- monoclinic zirconium trisulfide (ZrS3) (P2_1/m): GFN1-xTB (tight binding) (remark: doubtful: it relaxed to a cell whose proportions differ from the given one's by over 8%) volume 19.0 Å3/atom